compound, space group, case, functional, remark, vertical emission energy if radiative (electron capture at charge +3) [eV], vertical photoionization energy (electron release from charge +2) [eV]
monoclinic HfO2, P2_1/c, "carbon dopant on an oxygen site complexed with a lanthanum dopant on a hafnium site (C_{O}–La_{Hf}), on the O site with 3 Hf neighbours at a mean 2.08 Å, net spin 0 μB at charge +3 and 1 μB at charge +2", DD-r2SCAN, it has rearranged away from the named sites; such values missed their lab check, 1.80, 4.77